| Crystal | Symmetry | Method | Remark | Mixing enthalpy with respect to P3m1 PbSnP₂ and P3m1 PbGeP₂ [meV atom⁻¹] |
|---|---|---|---|---|
| SnPb₃Ge₂P₆ | #157 | MACE-MPA-0 (machine-learned potential) | doubtful: it includes the strain energy of another functional's geometry | -9.405 |